Simulation summary

## amorphous InGaZnO4 of low density (5.53 g/cm³), O atom (bonded to 1 Ga and 2 Zn at 1.82 to 1.93 Å), defect-free, quenched sample 6
r²SCAN with semicore states results
remark: such values missed their lab check; a learned potential made the glass
¹⁷O C_Q: 4.63 MHz